Simulation summary

Calculations on tetragonal ordered InP0.5As0.5 (P-4m2, no. 115) with hybrid DFT (HSE06) yield a computed VBM–CBM gap of 0.4 eV.
Calculations on tetragonal CoNiSi4 (P4/mmm, no. 123) (+1% biaxial strain in the (001) plane) with DFT (PBE) yield a computed VBM–CBM gap of 0.0 eV.
Calculations on hexagonal ordered InGa0.5Al0.5O3 (P-6m2, no. 187) (+1% biaxial strain in the (11-20) plane) with HSE06@PBE yield a computed VBM–CBM gap of 3.4 eV.
With revTPSS, we obtain for Cs2Tl2Br3Cl3 (Fmm2) a computed VBM–CBM gap of 0.7 eV.
Calculations on monoclinic Pt4TiSi3 (Pm, no. 6) (-0.8% biaxial strain in the (010) plane) with DFT (PBE) yield a computed VBM–CBM gap of 0.0 eV.
With r2SCAN+D3(BJ), we obtain for NbNBr (Pmn21) (+1% uniaxial strain along [100]) a computed VBM–CBM gap of 0.0 eV.
Calculations on SrPbSn2O6 (P4/mmm) with HSE06@PBE yield a computed VBM–CBM gap of 2.8 eV.
Calculations on tetragonal CoPtSi4 (I41/amd, no. 141) (on the lattice of CoNiSi4) with DFT (PBEsol) yield a computed VBM–CBM gap of 0.0 eV.
Calculations on HfZrO4 (P-4m2) (+3.6% shear strain between [001] and [110]) with GW (G0W0 from PBE) yield a computed VBM–CBM gap of 5.9 eV.
With GW (G0W0 from PBE), we obtain for B3 AlAs (+0.5% biaxial strain in the (001) plane) a computed VBM–CBM gap of 2.0 eV. Measurements on unstrained AlAs (zinc blende, F-43m) find a band gap of 2.15 eV (300 K, indirect).
With DFT (r2SCAN), we obtain for hexagonal TiWAl (P-6m2, no. 187) (at 2.5 GPa) a computed VBM–CBM gap of 0.0 eV.
Calculations on trigonal Ga2InN3 (P-3m1, no. 164) with DFT (r2SCAN) yield a computed VBM–CBM gap of 1.0 eV.
Calculations on LaCeBr6 (P-6) with hybrid DFT (HSE06) yield a computed VBM–CBM gap of 4.0 eV.
With PW91, we obtain for Ba2SbNbS6 (P-3m1) (remark: doubtful: the gap is so narrow that the bands may be crossed or inverted) a computed VBM–CBM gap of 0.0 eV.
With DFT-LDA, we obtain for SnGa4Te7 (P-3m1) a computed VBM–CBM gap of 0.0 eV.
With r2SCAN+D3(BJ), we obtain for trigonal Ag2CuBi (P3m1, no. 156) (at 2.5 GPa) a computed VBM–CBM gap of 0.0 eV.